1. La2WC3 [Cmce, No. 64]: r2SCAN Vzz(W) -19.8 ×10²¹ V/m², electric field gradient asymmetry η at the tungsten nucleus 0.59
2. CaYInCl6 [P-31c, No. 163]: r2SCAN+rVV10 Vzz(Ca) 0.37 ×10²¹ V/m², electric field gradient asymmetry η at the calcium nucleus 0.00, modulus of the calcium nuclear quadrupole coupling e²Qq/h 0.368 MHz, max. NQR freq. (Ca) 0.079 MHz, Vzz(Y) 0.26 ×10²¹ V/m², electric field gradient asymmetry η at the yttrium nucleus 0.00